First-principles data

TaTcIrAl (space group F-43m), Nb substituting for Ta, 12.5% Nb | AM05 | density of states within about 0.4 eV of the Fermi level 0.096 states/eV per atom
La2InBi5 (space group Cmmm) | r2SCAN+SOC | density of states within about 0.4 eV of the Fermi level 0.618 states/eV per atom
Ag5Cu4 (space group P-3m1, #164), neutral Cu vacancy (VCu) (next to 3 Ag and 9 Cu), calculated in a cell of 36 atoms | DFT-PBEsol | density of states within about 0.4 eV of the Fermi level 0.289 states/eV per atom
BaCuN (space group P4_2/mmc, #131), Zn dopant on a Cu site (ZnCu), site fraction 1/8 | DFT-PBEsol | density of states within about 0.4 eV of the Fermi level 0.269 states/eV per atom
V5P3 (space group P6_3/mcm, #193), neutral vanadium vacancy (Vac(V)) (8-fold site), calculated in a cell of 32 atoms | DFT-HSE06 | density of states within about 0.4 eV of the Fermi level 0.585 states/eV per atom
KNa2NiO2 (space group I4/mmm, #139), neutral Ni vacancy (VNi), calculated in a cell of 30 atoms | mBEEF | density of states within about 0.4 eV of the Fermi level 0.198 states/eV per atom | spin polarisation near the Fermi level -94.07 % | net spin moment of the cell 5 μB | largest spin moment on one atom 0.948 μB
Ag3In (space group C2/m) | DFT-PBEsol | density of states within about 0.4 eV of the Fermi level 0.300 states/eV per atom
La4RuGa2 (space group P1, #1) | DFT-PBEsol | density of states within about 0.4 eV of the Fermi level 0.889 states/eV per atom
Zr8ZnN4 (space group P-1), neutral N vacancy, 26-atom cell | DFT-PBEsol (remark: doubtful: it relaxed to a cell whose proportions differ from the given one's by over 8%) | density of states within about 0.4 eV of the Fermi level 0.686 states/eV per atom
MgV2O4 (space group I4_1/amd, #141), Te dopant on a vanadium site (Te(V)), site fraction 1/8 | DFT-r2SCAN (remark: doubtful: the cells may differ in a second way, such as a distortion that only some of them made, so their differences needn't come from the stated change) | density of states within about 0.4 eV of the Fermi level 0.304 states/eV per atom
IrNi2Zn4 (space group I4/mmm, #139), Ru dopant on an Ir site (RuIr), site fraction 1/4 | BEEF-vdW | density of states within about 0.4 eV of the Fermi level 0.402 states/eV per atom
BaNb4O6 (space group Cmmm, #65), Cl dopant on an O site (ClO) (4-fold site), site fraction 1/18 | DFT-r2SCAN | density of states within about 0.4 eV of the Fermi level 0.276 states/eV per atom
delta-Pd2Al3 (space group P-3m1), Sb substituting for Pd, 1 in 12 | r2SCAN+SOC | density of states within about 0.4 eV of the Fermi level 0.200 states/eV per atom
Sc3HfO (space group Cm, #8) | DFT-HSE06 | density of states within about 0.4 eV of the Fermi level 0.693 states/eV per atom
Ba2Ga3Al4Ge (space group P-4m2, #115) | DFT-PBEsol (remark: doubtful) | density of states within about 0.4 eV of the Fermi level 0.237 states/eV per atom
Sc5Co2Ag (space group Fmmm), neutral Sc-on-Co antisite, 32-atom cell | DFT-PBEsol | density of states within about 0.4 eV of the Fermi level 1.100 states/eV per atom
copper selenophosphate (space group P-43m, #215), I dopant on a Se site (ISe), site fraction 1/16 | PBEsol+D3 | density of states within about 0.4 eV of the Fermi level 0.414 states/eV per atom
La2AsSb (space group R-3m) | DFT-PBEsol | density of states within about 0.4 eV of the Fermi level 0.213 states/eV per atom
IrSn2 (space group Fm-3m), Li substituting for Sn, 1 in 16 | rev-vdW-DF2 | density of states within about 0.4 eV of the Fermi level 0.497 states/eV per atom
CuSbTe (space group P2_13, #198) | mBEEF | density of states within about 0.4 eV of the Fermi level 0.492 states/eV per atom
AgAl4 (space group I4/m, #87), Pb dopant on an Al site (PbAl) (site 1 of 2), site fraction 1/32 | DFT-PBEsol | density of states within about 0.4 eV of the Fermi level 0.384 states/eV per atom
alpha-yttrium dicarbide, S dopant on a C site (SC), dopant: S, 6.25% | WC | density of states within about 0.4 eV of the Fermi level 0.247 states/eV per atom
Y3Sn7 (space group Cmmm, #65), neutral Sn vacancy (VSn) (site 3 of 4), calculated in a cell of 30 atoms | r2SCAN+D3(BJ)-ATM | density of states within about 0.4 eV of the Fermi level 0.367 states/eV per atom
phi-AgIn2 (space group I4/mcm, #140), vanadium dopant on an In site, site fraction 1/16 | DFT-r2SCAN | density of states within about 0.4 eV of the Fermi level 0.426 states/eV per atom | spin polarisation near the Fermi level 12.02 % | net spin moment of the cell 3.351 μB | largest spin moment on one atom 3.079 μB
Sr2Zn4Ga3Ge (space group C222, #21), neutral Ga-on-Zn antisite defect (GaZn) (site 3 of 3), calculated in a cell of 30 atoms | r2SCAN+D3(BJ) | density of states within about 0.4 eV of the Fermi level 0.314 states/eV per atom
U3Al2Si3 (space group I4cm), Nb substituting for U (10-fold site), 1 in 12 | MS0 | density of states within about 0.4 eV of the Fermi level 1.473 states/eV per atom
4H-silver (space group P6_3/mmc, #194), substitutional Hf (HfAg) (site 1 of 2), site fraction 1/36 | HSE03 | density of states within about 0.4 eV of the Fermi level 0.273 states/eV per atom
Zr4C3 (space group Cmmm, #65) | DFT-r2SCAN | density of states within about 0.4 eV of the Fermi level 0.394 states/eV per atom
SrRhAuGa2 (space group P4/nmm, #129), neutral Rh-on-Au antisite defect (RhAu), calculated in a cell of 30 atoms | DFT-r2SCAN | density of states within about 0.4 eV of the Fermi level 0.387 states/eV per atom
Mg12B23C (space group C2/m), close pair | DFT-HSE06 | density of states within about 0.4 eV of the Fermi level 0.168 states/eV per atom
Y2Pt3AuAl4 (space group P-4m2), Pd substituting for Pt (4-fold site), 1 in 12 | DFT-PBEsol | density of states within about 0.4 eV of the Fermi level 0.594 states/eV per atom
Nb2VC2 (space group P4/mbm) | DFT-HSE06 | density of states within about 0.4 eV of the Fermi level 0.358 states/eV per atom | shear modulus (Hill average) 160.1 GPa | Young's modulus (Hill average) 408.0 GPa | elastic constant C11 509.3 GPa | elastic constant C12 198.9 GPa | elastic constant C13 195.6 GPa